Calculated properties

Calculations on Os on Hf's site in monoclinic HfO2 (P21/c) (net spin 1 μB at charge -3 and 0 μB at charge -4, in a metastable form at charge -3) with r²SCAN (remark: one charge is never the lowest (negative U); the host also self-traps holes; such energies were too low in their lab check) yield a vertical photoluminescence energy for hole capture at charge -4 of 2.61 eV and a vertical photoionization energy for hole emission from charge state -3 of 4.33 eV. Calculations on an ordered monolayer of the phosphonic acid C11H25O3P (R-PO(OH)2 → RPO3H* + ½ H2, R = undecyl) on pristine Mo(110) with BEEF-vdW on rev-vdW-DF2 geometries (remark: not checked against measurements; a small difference, which magnifies errors) yield a reaction energy per additional molecule as coverage goes from 3.58 to 4.09 nm⁻² (negative if favourable) of -4.4 eV and a reaction energy per additional molecule as coverage goes from 4.09 to 4.77 nm⁻² (negative if favourable) of -3.5 eV. With optB86b-vdW on r²SCAN geometries, we obtain for a neutral W vacancy in W (Im-3m) (remark: not checked against measurements) a formation energy E_f of 3.27 eV. Calculations on the transition state for diffusion of B into the ferromagnetic Co(0001) surface (between the most favorable on-surface site and the most favorable site in the first 2.15 Å below the surface, 2.1 B atoms/nm²) with rev-vdW-DF2 yield a B z-coordinate relative to the top atoms of the clean slab (positive towards vacuum) of 0.24 Å, a distance from the boron atom to its nearest cobalt neighbor of 1.77 Å, a B Bader charge of 0.24 e and a change in the slab's magnetic moment of -2.3 μB. With r²SCAN+rVV10, we obtain for the reaction Ga (adatom) + Al (top layer) → Ga (top layer) + Al (adatom) (incorporation of an adatom) on clean (11-20)-oriented AlN surface (slab model with a 1.07 nm² lateral cell) (remark: includes a rearrangement of the surface) a Bader charge of the Ga atom (as an adatom) of 0.06 e and a Bader charge of the Ga atom (in the top layer) of 1.15 e. With transition-state theory on optB88-vdW//r²SCAN+rVV10, we obtain for the reaction [C6H6N]* + Hf(MeCp)2Me(OMe) → Me* + [C6H6N]Hf(MeCp)2(OMe) (Hf(MeCp)2Me(OMe) = methoxo(methyl)bis(methylcyclopentadienyl)hafnium) at a full inhibitor layer of aniline (bound by aniline → C6H6N* + ½ H2; 5.4 per nm²), less one molecule per cell, on bare Cu(111) surface (cell footprint 1.48 nm², gas pressure set to 10 Pa) (remark: not checked against measurements; a higher saddle may lie on the way; a surface atom is drawn up, over an unknown barrier; an inhibitor lifts off the surface, over an unknown barrier; from a constrained structure, not a true saddle; the separated products may be too high; with estimated vibrations) a log10 of the site-normalized net reaction rate in s⁻¹ at 150 °C, with competing channels neglected of -14.2, a log10 of the site-normalized net reaction rate in s⁻¹ at 250 °C, with competing channels neglected of -10.9 and a log10 of the site-normalized net reaction rate in s⁻¹ at 350 °C, with competing channels neglected of -8.8. Calculations on an In atom (with a share of the trapped electrons; neighbours O at 2.11, 2.12, 2.22 and 2.41 Å; nearest metal In at 2.88 Å; 4.34 Å from the defect) at interstitial H (charge -1; as a hydroxyl; nearest metals Ga at 2.5 Å, Zn at 2.5 Å, In at 2.6 Å, In at 2.6 Å and Zn at 3.3 Å) in amorphous InGaZnO4 generated with a cooling rate of 3 K/ps with HSE06 ΔSCF on r²SCAN geometries (remark: not checked against measurements; a learned potential made the glass; it may ionize in a larger cell; metals trap two of the electrons, and in HSE06 such forms are almost never as stable as charge +1; without the cell's charged background, about 0.2 eV higher per unit of positive charge) yield an In 3d BE shift vs. mean In BE of the defect-free film of -1.03 eV. With r²SCAN+rVV10, we obtain for the band of the Mo-Cl stretch of Cl bonded to Mo (mixed with the skeletal bend at Mo bonded to Cl, two O and Si; one mode per cell) at the reacting site after the step Si-H* + MoO2Cl2 → Si-MoO2Cl* + HCl on H-terminated Si(100)-(2×1) (one H per dimer atom) (computational cell 1.2 nm² in area) (remark: the product may have lower forms) a wave number (harmonic) of 437 1/cm and a harmonic band position after H → D exchange of 437 1/cm.